{"compound": "OH-terminated amorphous Al2O3 (7.2 OH nm⁻²)", "system": "reaction [C5H7O2]* + Mo(NMe2)4 → NMe2* + [C5H7O2]Mo(NMe2)3* (Mo(NMe2)4 = tetrakis(dimethylamido)molybdenum) at a full inhibitor layer of acetylacetone (enol) (bound by Hacac + OH* → C5H7O2* + H2O; 3.6 per nm²), less one molecule per cell,, 1.11 nm² periodic slab model", "method": "r2SCAN+rVV10", "remark": "an unconfirmed saddle; one patch of a glass that a learned potential made; the slab has a lower form", "transition-state Bader charge of the reacting Al atom [e]": 2.60, "transition-state Bader charge of the reacting O atom [e]": -1.33, "transition-state Bader charge of the reacting Mo atom [e]": 1.84, "transition-state Bader charge of the reacting N atom [e]": -1.18}